{"compound": "low-density amorphous InGaZnO4 (5.24 g/cm³)", "system": "O atom (bonded to 1 In, 1 Ga and 1 Zn at 1.80 to 2.10 Å), quenched sample no. 2, free of defects", "method": "LAK on r2SCAN geometries", "remark": "such values missed their lab check; a learned potential made the glass", "electric quadrupole coupling constant C_Q of the O-17 nucleus [MHz]": 4.49}